Computed values

* magnesium ruthenium oxide (MgRu2O8) (space group P1, #1): r2SCAN+rVV10 minimum ruthenium–oxygen bond distance d_min 1.68 Å, minimum magnesium–oxygen bond distance d_min 1.93 Å
* yttrium ruthenate (Y2Ru2O7) (space group Fd-3m, #227): DFT-r2SCAN minimum ruthenium–oxygen bond distance d_min 2.00 Å, minimum yttrium–oxygen bond distance d_min 2.20 Å